DFT results

## Pd6TaTe (P4/mmm), neutral Pd antisite on the Te site (Pd_Te), 32-atom host supercell
HSE06 hybrid DFT results
density of states within about 0.4 eV of the Fermi level: 0.333 states/eV per atom

## YbCsS2 (P63/mmc), Br dopant on a S site (Br_S), substitution level 1/16
HSE06 hybrid DFT results
substitution energy: -1.97 eV

## AuPtCa2 (Fm-3m), Zr dopant on a Ca site (Zr_Ca), substitution level 1/16
r2SCAN meta-GGA results
substitution energy: 0.08 eV

## 4H-germanium, substitutional Ni dopant (Ni_Ge) (site 2 of 2), substitution level 1/32
HSE06 hybrid DFT results
calculated gap between filled and empty levels: 0.000 eV

## NbTaP4 (P-1)
r2SCAN meta-GGA results
volume: 16.0 Å³ per atom

## orthorhombic MgGeN2 (Pna21), As substituting for N (site 2 of 2), 1 in 16
rMS-RPBEl results
substitution energy: 2.34 eV

## In2Te (P-3m1), (0001) surface plane, 16.6 Å thick layer
MGGAC results
density of states within about 0.2 eV of the Fermi level: 0.334 states/eV per atom

## Ga5In3Sb8 (P3m1), neutral Sb monovacancy (V_Sb) (site 8 of 8), 48-atom host supercell
DFT-LDA results
calculated gap between filled and empty levels: 0.000 eV

## ZrPbTl2S4 (C2/c), neutral interstitial H atom (H_i), 32-atom host supercell
HSE06 hybrid DFT results
calculated widest gap near the Fermi level: 1.468 eV
calculated gap between filled and empty levels: 0.000 eV

## alpha-mercury sulfide, As dopant on a Hg site (As_Hg), with 8.33% arsenic
DFT-LDA results
calculated widest gap near the Fermi level: 1.025 eV
calculated gap between filled and empty levels: 0.000 eV
experimental value: undoped HgS (cinnabar (alpha), P3121): band gap 2.1 eV (direct)

## SnSi5C4Ge2 (Pmm2), neutral Si monovacancy (V_Si) (site 5 of 5), 48-atom host supercell
r2SCAN meta-GGA results
density of states within about 0.4 eV of the Fermi level: 0.081 states/eV per atom

## Cu4Pt5 (P1), neutral Pt monovacancy (V_Pt) (site 5 of 5), supercell size: 36 atoms, chemical potential limit: Pt-rich
HSE06 hybrid DFT results
remark: doubtful: it includes the strain energy of another functional's geometry
formation energy: 1.59 eV